Crystal; Space group; Case; Functional; Result
Al2S3; R-3c, rhombohedral; -; DFT-r2SCAN; volume per atom 17.2 Å³ per atom
CHgTe; Cmcm, orthorhombic; no spin; r2SCAN+rVV10; formation energy from the elements 1.12 eV atom⁻¹
AlMg8O32Sc15; R-3m, rhombohedral; -; DFT-r2SCAN; "average sound velocity v_m 5.32 km s⁻¹; highest acoustic velocity v_max over all propagation directions 9.09 km s⁻¹; speed of the slowest acoustic mode in its slowest direction 4.09 km s⁻¹; Z_ac (polycrystalline) 30.7 MRayl; minimum lattice thermal conductivity at 300 K (Cahill model) 1.43 W/(m·K)"
Hf2N(110) surface; P42/mnm, tetragonal; -; DFT-PBEsol; surface energy γ 2.45 J m⁻²
Au2BaBi2; P21/m, monoclinic; -; DFT-r2SCAN; "crystallographic density D_x 10.89 g/cc; energy relative to competing phases -8 meV atom⁻¹; cohesive energy per atom 3.25 eV atom⁻¹; N(E_F) 0.35 per eV per atom"
Nb14S5; Pnma; (101) surface; DFT-r2SCAN; surface energy γ 1.72 J m⁻²
BiCo2O6(0001) surface; P-31m, trigonal; -; r2SCAN+rVV10; surface energy γ 0.91 J m⁻²
cubic HgTe; F-43m, cubic; -; r2SCAN+rVV10; "elongation of the Wulff shape 1; equilibrium crystal shape (ECS) flatness 1; largest {hkl} Wulff area fraction 53 %; area-weighted mean surface energy from the Wulff construction 0.253 J m⁻²; formation energy at a particle size of 5 nm -0.091 eV atom⁻¹; sphericity of the Wulff shape 0.93"